First-principles data

Al₅Ti₃ (space group Pmmm, no. 47) by DFT (r2SCAN) -> formation energy -0.46 eV/atom
ordered KCuSe₀.₅Te₀.₅ (space group P6̄m2, no. 187) by DFT (r2SCAN) -> formation energy -0.74 eV/atom